Computed values

hydroxylated wurtzite ZnO(0001) with 5.6 bridging OH/nm², reaction O-GaEt2* + H2O → O-GaEt(OH)* + C2H6 (co-reactant's ligand exchange; following O-H* + GaEt3 → O-GaEt2* + C2H6; the grafted Ga is bonded to one O and one OH of the surface), 1.08 nm² cell by RPBE//r2SCAN+rVV10 (remark: not checked against measurements; the polar slab has an unscreened field) → adsorption energy before reaction (negative if bound) -0.80 eV, reaction energy (from the separated reactants to the separated products) -1.49 eV, reaction energy (from the separated reactants to the separated products, at the best site found) -1.60 eV, reaction energy (from the separated reactants to the adsorbed products, before desorption) -1.13 eV, desorption energy of the gaseous product -0.36 eV
Si(100)(2×1) with two Cl atoms per dimer (one on each Si), etch step Cl2(g) → Cl (on the site's neighbour Si) + Cl (on the site's own Si), with the surface's Si-Si (the named bond) parted (the first reaction of Cl2 near the Si-Si dimer bond of (*O)(*Si)(*SiCl)SiCl; O inserted in one of its back bonds), 1.18 nm² cell by HSE06-D3(BJ)//r2SCAN+rVV10 (remark: not checked against measurements) → adsorption energy before reaction (negative if bound) -0.21 eV, reaction energy (from the separated reactants to the product) -2.28 eV
(101)-oriented α-cristobalite SiO2 with 4.9 single surface silanol groups per square nanometer, etch step (*O)2GeF2 + HF(g) → (*O)GeF3 + *OH (HF breaking the Ge-O back bond; once the site has reacted with 1 HF; Ge in place of the reacting Si atom), 1.63 nm² cell by HSE06-D3(BJ)//r2SCAN+rVV10 with a ωB97M-V cluster correction (remark: not checked against measurements) → adsorption energy before reaction (negative if bound) -0.60 eV, reaction energy (from the separated reactants to the product) -0.22 eV
2×1-reconstructed Ge(100) with OH and H sharing each dimer and no alternation of the OH side along the row, reaction O-H* + Hf(NMe2)4 → O-Hf(NMe2)3* + HNMe2 (first ligand exchange), 1.28 nm² cell by HSE06-D3(BJ)//r2SCAN+rVV10 (remark: not checked against measurements) → adsorption energy before reaction (negative if bound) -1.32 eV, reaction energy (from the separated reactants to the separated products) -1.59 eV, reaction energy (from the separated reactants to the adsorbed products, before desorption) -2.71 eV, desorption energy of the gaseous product 1.12 eV
amorphous InGaZnO4 with 6.9 OH per nm², reaction O-InMe(dmp)* + H2O → O-In(OH)(dmp)* + CH4 (co-reactant's ligand exchange; following O-H* + InMe2(dmp) → O-InMe(dmp)* + CH4; the grafted In is bonded to two O of the surface; dmp = 3-dimethylaminopropyl), 1.16 nm² cell by HSE06-D3(BJ)//r2SCAN+rVV10 (remark: not checked against measurements; one patch of a glass that a learned potential made) → adsorption energy before reaction (negative if bound) -0.79 eV, reaction energy (from the separated reactants to the separated products) -0.58 eV, reaction energy (from the separated reactants to the separated products, at the best site found) -1.05 eV, reaction energy (from the separated reactants to the adsorbed products, before desorption) -0.77 eV, desorption energy of the gaseous product 0.19 eV
F/NH-terminated β-Si3N4(0001) (6.0 F/nm², 6.0 NH/nm²), etch step (*N)2(*NH)SiF + CH3F(g) → (*N)2SiF2 + *NH(CH3) (CH3F breaking the Si-N back bond (to *NH)), 1.50 nm² cell by RPBE//r2SCAN+rVV10 (remark: not checked against measurements) → adsorption energy before reaction (negative if bound) 0.08 eV, reaction energy (from the separated reactants to the product) 2.95 eV
hydroxylated m-HfO2(001) (7.6 bridging OH nm⁻²), reaction O-H* + HfCl4 → O-HfCl3* + HCl (first ligand exchange), 1.06 nm² cell by RPBE//r2SCAN+rVV10 (remark: not checked against measurements) → adsorption energy before reaction (negative if bound) -0.53 eV, reaction energy (from the separated reactants to the separated products) 0.13 eV, reaction energy (from the separated reactants to the separated products, at the best site found) -0.58 eV, reaction energy (from the separated reactants to the adsorbed products, before desorption) 0.35 eV, desorption energy of the gaseous product -0.21 eV
α-phase Al2O3(0001) surface after hydroxylation, with an areal density of bridging OH of 15.3 nm⁻², reaction O-H* + SiH(NMe2)3 → O-SiH(NMe2)2* + HNMe2 (first ligand exchange), 1.37 nm² cell by r2SCAN+rVV10 (remark: not checked against measurements; a more strongly bound state lies off this path) → adsorption energy before reaction (negative if bound) -0.72 eV
Si0.5Ge0.5(100)(2×1) with one H per dimer atom, etch step (*Ge)2(*GeH)SiH + HF(g) → (*Ge)2SiHF + *GeH2 (HF breaking the Si-Ge dimer bond), at a site where one Si atom starts bonded to H at 1.49, Ge at 2.38, Ge at 2.39, Ge at 2.44 Å, 1.22 nm² cell by RPBE//r2SCAN+rVV10 (remark: not checked against measurements; one random arrangement of the alloy) → adsorption energy before reaction (negative if bound) 0.04 eV, reaction energy (from the separated reactants to the product) -0.66 eV
hydrogen-terminated 4H-SiC (000-1) with bilayer-height steps, reaction SiH4(g) + H* → SiH3* + H2(g) (exchange with a surface group; the molecule's Si atom gives one of its own H atoms to the leaving group, and takes the surface's) at a surface Si atom at a step's edge, 2.62 nm² cell by rev-vdW-DF2//r2SCAN+rVV10 (remark: not checked against measurements) → adsorption energy before reaction (negative if bound) -0.21 eV, reaction energy (from the separated reactants to the separated products) 0.16 eV, reaction energy (from the separated reactants to the adsorbed products, before desorption) 0.13 eV, desorption energy of the gaseous product 0.02 eV
(001)-oriented tetragonal SrTiO3 with a clean TiO2-terminated surface, etch step NF3(g) → F (on 1 Ti) + NF2 (on 1 Ti), where the NF2 is held only through its F, with no bond from its N to the surface (NF3 breaking its N-F bond), 1.21 nm² cell by r2SCAN+rVV10 (remark: not checked against measurements) → adsorption energy before reaction (negative if bound) -0.47 eV
clean Si(001)-2×1, with one P atom just under the site, reaction GeH4(g) → GeH3* + H* (dissociative adsorption) at the two atoms of one dimer (bare Si and bare Si), 2.36 nm² cell by RPBE//r2SCAN+rVV10 (remark: not checked against measurements) → adsorption energy before reaction (negative if bound) 0.03 eV, reaction energy (from the separated reactants to the product) -1.82 eV
In0.5Ga0.5P(001) 2×2 surface under H coverage, reaction In(CH3)3(g) + H* → In(CH3)2* + CH4(g) (exchange with a surface group; the molecule's C atom bonds to the surface group's H atom, and the rest of the molecule stays on the surface) at a surface P atom, one H on each dimer, 1.28 nm² cell by r2SCAN+rVV10 (remark: not checked against measurements; one random arrangement of the alloy) → adsorption energy before reaction (negative if bound) -1.04 eV, reaction energy (from the separated reactants to the separated products) -1.29 eV, reaction energy (from the separated reactants to the adsorbed products, before desorption) -1.54 eV, desorption energy of the gaseous product 0.25 eV